First-principles data

amorphous SiO2 on monolayer MoS2, Mo atom (bonded to 5 S at 2.35 to 2.39 Å; 4.1 Å from the defect's centre; 3.0 Å into the monolayer MoS2 from the other interface) at an S vacancy with added 2 F (charge -1; spin moment 1 μB; 0.7 Å into the monolayer MoS2 from the interface) in a stack / r2SCAN ΔSCF on HSE06+D3(BJ) geometries (remark: atoms' shifts narrowly missed their lab check; one small model of the interface; the mean of any spin-split line; includes a wider rearrangement of the stack; atoms move off their sites) / ΔEB(Mo 3d) relative to the mean defect-free monolayer MoS₂ line -0.74 eV
2H-MoS₂, N_S–Ti_Mo pair, 2H polytype, at the measured lattice, charge -1, atom: Mo with 1 N at 1.98 Å and 5 S at 2.40 to 2.43 Å, 2.0 Å from the defect / HSE06 ΔSCF on r2SCAN geometries (remark: such values missed their lab check, which had only other elements) / binding-energy shift of the Mo 3d photoemission peak from its position in the defect-free material -0.47 eV